- AgAu5Ga2 [Immm]: r²SCAN zz component of the Ag electric-field-gradient tensor in its principal axis system 3.73 ×10²¹ V/m², (Vxx − Vyy)/Vzz at the Ag site 0.38, zz component of the Ga electric-field-gradient tensor in its principal axis system 9.23 ×10²¹ V/m², (Vxx − Vyy)/Vzz at the Ga site 0.20, size of the Ga NMR quadrupolar coupling CQ 38.2 MHz, max. NQR freq. (Ga) 19.2 MHz
- AuBiSb [P2_13]: r²SCAN+rVV10 shortest Au–Sb distance 2.77 Å, shortest Au–Bi distance 2.88 Å
- RhAu5Zn8 [I-4]: r²SCAN average net Bader charge per Rh atom -0.64 e, average net Bader charge per Au atom -0.70 e, average net Bader charge per Zn atom 0.52 e
- Au3In2Sn [Immm]: r²SCAN occupation n_5s per Sn atom 1.7, band center ε_5s − EF of occupied Sn states -6.99 eV, occupation n_5p per Sn atom 2.5, band center ε_5p − EF of occupied Sn states -3.49 eV
- Ba6Ni5O15 [R32]: r²SCAN+U modulus of elasticity in shear 51.2 GPa, Young's modulus 133 GPa, Poisson coefficient 0.30, ρ_calc 6.21 g/cc, bulk modulus under hydrostatic loading 108 GPa, A^U 0.49
- C15H15ClN2O3 [P-1]: r²SCAN+rVV10 shifted to the HSE06 gap energy at which direct absorption first reaches 1 per micrometre 3.97 eV, calculated absorption onset energy minus bandgap 0.13 eV, energy at which direct absorption first reaches 10 per micrometre 4.05 eV, coefficient of direct absorption for 589 nm light 0.00 per μm, ideal solar conversion efficiency of a 0.5 micron thick PV cell without phonon-assisted absorption 0.0 %
- CaCuIn3 [Pnma]: r²SCAN average Bader volume of Ca 15.6 Å³, average Bader volume of Cu 17.6 Å³, average Bader volume of In 27.2 Å³
- Sc6MgRu5 [Immm]: r²SCAN product of resistivity and electron mean free path along the least favourable axis 14.1 ×10⁻¹⁶ Ω m²
- Pt6CuZn10 [P-31m]: r²SCAN width of the hyperbolic region 0.00 eV, interband ε2 averaged over 800–2500 nm 51
- Sr2Pd3AgGa4 [P-4m2]: r²SCAN modulus of elasticity in shear 19.4 GPa, Young's modulus 53.9 GPa, Poisson coefficient 0.39, ρ_calc 7.18 g/cc, bulk modulus under hydrostatic loading 81.5 GPa, A^U 1.9
- PrCo(CN)6 [P6_3/mmc]: r²SCAN (remark: 4f levels left out) energy above hull (E_hull) 245 meV atom⁻¹, ρ_calc 1.77 g/cc
- AcNp2O8 [Cm]: r²SCAN+U volume per atom 16.0 A^3/atom